When trigonal MoIn₁₀S₂ (P3m1, trigonal) is calculated with r2SCAN+rVV10, the spin polarization of the current (negative for minority spin) is 0.0 %, the RMS Fermi velocity vF,rms is 10.47 10⁵ m/s, the ħω_p (minimum over directions) is 2.59 eV, the resistivity × mean free path (ρλ) is 12.9 10⁻¹⁶ Ω m², the ρ × λ (best axis) is 9.3 10⁻¹⁶ Ω m² and the highest ρλ among the transport axes is 55.4 10⁻¹⁶ Ω m².

We ran DFT-r2SCAN on rhombohedral Sc₃Cd₄ (R3̄, rhombohedral) and found that its spin polarization of the current (negative for minority spin) is 0.0 %, its ħω_p (minimum over directions) is 3.10 eV, its ωp (maximum over directions) is 3.13 eV, its resistivity × mean free path (ρλ) is 17.8 10⁻¹⁶ Ω m², its ρ × λ (best axis) is 17.7 10⁻¹⁶ Ω m² and its highest ρλ among the transport axes is 17.9 10⁻¹⁶ Ω m².

We ran r2SCAN+rVV10 on trigonal KPd₃Bi₂Te₂ (P3̄m1, trigonal) and found that its spin polarization of the current (negative for minority spin) is 0.0 %, its RMS Fermi velocity vF,rms is 5.49 10⁵ m/s, its ħω_p (minimum over directions) is 0.43 eV, its resistivity × mean free path (ρλ) is 35.7 10⁻¹⁶ Ω m², its ρ × λ (best axis) is 24.1 10⁻¹⁶ Ω m² and its ωp (maximum over directions) is 3.41 eV.

When LaPdH4 (Cmcm) is calculated with DFT-PBEsol, the spin polarization of the current (negative for minority spin) is 0.0 % and the maximum-to-median ratio of the three principal plasma frequencies is 1.2.